Simulation summary

| crystal | space group | case | theory | remark | result |
|---|---|---|---|---|---|
| CsRbK2Na4Se4 | I4mm | - | PBEsol+D3(BJ) | doubtful: it includes the strain energy of another functional's geometry | E_form -1.12 eV/atom |
| Au8SiGeO8 | P-4 | - | r²SCAN | - | compression modulus 87 GPa |
| Ca2NbPt3Ge4 | C222 | - | r²SCAN | - | cell length a 5.901 Å; unit-cell edge length b 5.905 Å; lattice parameter c 10.99 Å |
| ordered Ge1.5Si1.5N4 | Cc | neutral N-site vacancy (VN) (site 6 of 8), 28-atom simulation cell, with respect to the elemental phases | r²SCAN | - | defect formation energy 4.79 eV |
| CoCu2Al(11-20) | R3m | 7.8 Å slab | r²SCAN | doubtful | work function 4.41 eV |
| Ga4PAsSb2 | Cm | - | HSE06 | - | calculated widest band gap in the vicinity of the Fermi level 0.982 eV; calculated gap between the highest occupied and lowest unoccupied levels 0.982 eV |
| YAlCO | P6_3mc | - | MACE-MPA-0 (machine-learned potential) | - | frequency of the lowest Γ-point optical mode (negative values denote imaginary frequencies) 96.84 cm-1 |
| MoRuNi | P21/m | (010) surface, 8.4 Å film | r²SCAN | - | work function 4.83 eV |
| half-Heusler NaCdAs | - | - | r²SCAN | - | Hill-averaged shear modulus G_H 26.63 GPa; E_VRH 66.82 GPa; elastic stiffness coefficient c11 83.22 GPa; elastic stiffness coefficient c12 26.41 GPa; elastic stiffness coefficient c44 25.51 GPa; Poisson's ratio (Hill) 0.254 |
| La2GeI2 | P-3m1 | sheet, 1 layer | PBEsol+D3 | doubtful | hole conductivity effective mass (directional harmonic mean) 0.616 m₀ |
| BaCaLa(100) | P4/nmm | 3.9 Å slab | r²SCAN | - | mean distance to the closest neighbouring atom 3.564 Å; minimum atomic pair distance r_min 3.369 Å |
| Pt2Sn(100) | I4/mmm | 9.8 Å slab | r²SCAN | - | electronic density of states near the Fermi level (within about 0.2 eV) 0.424 states/eV per atom |
| IrPTe(001) | Pbca | 6.1 Å slab | PET-MAD-S 1.6 (machine-learned potential) | - | surface formation energy 0.73 J m⁻² |
| HfNiGe2 | Pmn21 | (100) surface, 3.9 Å film | PET-OMAD-S (machine-learned potential) | - | surface formation energy 1.34 J m⁻² |
| TaV2Co5 | Cmmm | - | HSE06 | - | electronic density of states near the Fermi level (within about 0.4 eV) 0.601 states/eV per atom |
| Ca2RhPt3Sn4 | P-4m2 | neutral Sn-site vacancy (VSn) (site 1 of 3), cell size N_atoms = 30 | HSE06 | - | electronic density of states near the Fermi level (within about 0.4 eV) 0.423 states/eV per atom |